When orthorhombic La-Ni-Ir compound La<sub>2</sub>NiIr<sub>2</sub> in Cmce is calculated with DFT-r2SCAN, the magnetic moment is 0.0 μB/atom.
We ran MS2 on orthorhombic Ta-Nb compound Ta<sub>2</sub>Nb<sub>3</sub> in Fmmm and found that its magnetic moment is 0.0 μB/atom.
When monoclinic YAgTeS in P2<sub>1</sub> is calculated with DFT-r2SCAN, the magnetic moment is 0.0 μB/atom.
We ran DFT-HSE06 on Sm2C2Te in C2/c (remark: 4f moments left out) and found that its magnetic moment is 0.0 μB/atom.
We ran DFT-r2SCAN on triclinic MnAl<sub>7</sub>Ti<sub>8</sub>N<sub>16</sub> (manganese aluminum titanium nitride) in P-1 and found that its magnetic moment is 0.0 μB/atom.
We ran DFT-r2SCAN on Mg17Al11Pb in Cm and found that its magnetic moment is 0.0 μB/atom.
When FeGa7Mo8O32 in Fmm2 is calculated with r2SCAN+U, the magnetic moment is 0.0 μB/atom.
We ran r2SCAN+U on NiSn(BO3)2 in P2/c and found that its magnetic moment is 0.0 μB/atom.
When Hg4TeSe3 in Pmm2 is calculated with r2SCAN+rVV10, the magnetic moment is 0.0 μB/atom.
When orthorhombic Mo<sub>2</sub>IrB<sub>2</sub> (molybdenum iridium boride) in Pnnm is calculated with DFT-PBEsol, the magnetic moment is 0.0 μB/atom.
We ran r2SCANh on orthorhombic PrSc<sub>15</sub>Mo<sub>8</sub>O<sub>48</sub> (praseodymium scandium molybdenum oxide) in Fmm2 (remark: 4f moments left out) and found that its magnetic moment is 0.0 μB/atom.
When orthorhombic Ba-Mg-Sn compound BaMgSn<sub>2</sub> in Pnma is calculated with DFT-r2SCAN, the magnetic moment is 0.0 μB/atom.
We ran r2SCANh on triclinic Ca<sub>7</sub>AlMo<sub>8</sub>O<sub>32</sub> (calcium aluminum molybdenum oxide) in P1 (remark: the magnetic order is undecided) and found that its magnetic moment is 0.0 μB/atom.
We ran DFT-r2SCAN on rhombohedral Hf<sub>3</sub>Zr<sub>9</sub>O<sub>4</sub> (hafnium zirconium oxide) in R32 and found that its magnetic moment is 0.0 μB/atom.
When monoclinic WGa<sub>15</sub>Si<sub>8</sub>Te<sub>8</sub> in C2 is calculated with r2SCAN+rVV10 (remark: the magnetic order is undecided), the magnetic moment is 0.0 μB/atom.
We ran r2SCAN+rVV10 on Sn2P2Se6 in P21/c and found that its magnetic moment is 0.0 μB/atom.